With r2SCAN+rVV10, we obtain for the reaction Zn-O + HBr → Zn-Br + H-O of one molecule with one Zn-O bond in non-crystalline InGaZnO₄ (at one 1.92 Å bond picked for a low transition state, with the attacked Zn bonded to 4 O, and the leaving O to 2 Ga and 1 Zn at angles of 122° and 123° to the bond, before the molecule comes) (remark: a learned potential made the glass) a net Bader charge of the zinc atom under attack of 1.31 e and a Bader charge q(O) of the leaving atom of -1.29 e.